Calculated properties

Compound	Case	Functional	Remark	IR band intensity per simulation cell (electric field along the surface normal) [km/mol]
amorphous SiO$_2$ with a surface OH density of 4.1 nm⁻²	band of the Si-O stretch of O bonded to Hf and Si (mixed with the bend of OH bonded to Hf and Si; Si-O stretch of OH bonded to Si; the lower in wavenumber of 2 such; one mode per cell) at the reacting site before the step O-H* + (O)2HfCl2* → (O)3HfCl* + HCl (earlier: HfCl4 binds at O-H and loses Cl as HCl, then the grafted group loses Cl as HCl to another O-H), 1.5 nm² surface cell	rev-vdW-DF2	not checked against measurements; one small patch, and a learned potential made the glass	12